{"formula": "NiFe2Zr3", "sg": "I4/mmm", "xc": "HSE", "electronic density of states near the Fermi level (within about 0.4 eV) [states/eV per atom]": 0.600, "electron spin polarization in an energy window around EF [%]": -8.78, "highest spin magnetic moment among all atomic sites [Bohr magnetons]": 2.762}
{"formula": "HfCdSi2O7", "sg": "C2", "xc": "HSE", "calculated lowest direct bandgap [eV]": 5.690, "orientationally averaged effective hole mass (harmonic average) [m0]": 1.907, "median ħω of optical transitions [eV]": 12.78}